Calculated properties

tetragonal CsKNO8Cl (space group I-4m2, tetragonal) / DFT (LDA) / formation energy -0.70 eV/atom
Fe5Ni (space group R-3m), -1.6% biaxial strain in the (11-20) plane / MEAM (force field) / volume 13.4 Å³/atom